Computed values

When an O atom (bonded to 3 In and 1 Ga; 3.40 Å from the defect) at an O vacancy (charge 0; the missing O was bonded to 1 In, 1 Ga and 1 Zn; nearest metals In at 1.8 Å, Zn at 1.9 Å, Ga at 2.3 Å, In at 2.9 Å and In at 3.5 Å) in InGaZnO$_4$ with an amorphous structure is calculated with LAK on r2SCAN geometries (remark: such values missed their lab check; a learned potential made the glass), the ¹⁷O C_Q is 3.20 MHz.